Calculated properties

Task: estimate the GGA-PBE result for orthorhombic MnFeP in Pnma.
Answer: formation energy -0.6 eV per atom

Q: What does r2SCAN+rVV10 give for rhombohedral MnPSe3 in R-3?
A: The formation energy is -0.5 eV per atom.